## Mg₂AgZnHg₂ (C2/m, monoclinic)
PET-MAD-S 1.6 (machine-learned potential) results
remark: doubtful: the cell and its end members may not have kept one structure
mixing energy relative to Mg₂AgZn₃ and Mg₂AgHg₃ in the R3̄m structure: -9.459 meV atom⁻¹

## ordered Sn₀.₂₅Ge₀.₇₅O₂ (Cmmm, orthorhombic)
vdW-DF results
remark: doubtful: it includes the strain energy of another functional's geometry
formation energy per atom: -1.42 eV per atom